Computed values

Pt12PdNi6 [R-3, #148]; r2SCAN; magnetic moment per atom 0.51 Bohr magnetons per atom
Zn4AgTi5 [P4/mmm, #123]; r2SCAN; magnetic moment per atom 0.00 Bohr magnetons per atom
In4Ag2Sc3 [C2/m, #12]; r2SCAN; magnetic moment per atom 0.15 Bohr magnetons per atom
La8Ge5Te [I-4, #82]; r2SCAN; magnetic moment per atom 0.11 Bohr magnetons per atom
MnCdSrF6 [P42nm, #102]; r2SCAN+U; magnetic moment per atom 0.56 Bohr magnetons per atom
Fr2Pa2S5 [Cmce]; r2SCAN+rVV10; magnetic moment per atom 0.22 Bohr magnetons per atom
Ce4Fe3B6 [R-3m]; r2SCAN; magnetic moment per atom 0.00 Bohr magnetons per atom
Bi2NiTiO6 [P21/c]; r2SCAN+U; magnetic moment per atom 0.00 Bohr magnetons per atom
Pu4LiO12 [C2/m, #12]; r2SCAN; magnetic moment per atom 0.53 Bohr magnetons per atom
Hf2NiLaN4 [Cmcm, #63]; r2SCAN; magnetic moment per atom 0.12 Bohr magnetons per atom
WO5P [P212121, #19]; r2SCAN+U; magnetic moment per atom 0.14 Bohr magnetons per atom
V3Na2F8 [C2/m, #12]; r2SCAN+U; magnetic moment per atom 0.00 Bohr magnetons per atom
Gd5Bi3 [Pnma]; r2SCAN+rVV10; magnetic moment per atom 0.00 Bohr magnetons per atom
Ru2FeMgC [P4/mmm, #123]; r2SCAN; magnetic moment per atom 0.00 Bohr magnetons per atom
Ce2ONTe [I-4m2, #119]; r2SCAN; magnetic moment per atom 0.00 Bohr magnetons per atom
TlMnSbS3 [P21/m]; r2SCAN+rVV10; magnetic moment per atom 0.00 Bohr magnetons per atom